Simulation summary

Pb10O4(BO3)3I3 in No. 9
functional: r²SCAN
average Pb Bader charge: 1.32 e
average B Bader charge: 2.40 e
average O Bader charge: -1.42 e
average I Bader charge: -0.65 e

Mn2Pd8Te in No. 71
functional: r²SCAN
average Mn Bader charge: 0.94 e
average Pd Bader charge: -0.29 e
average Te Bader charge: 0.47 e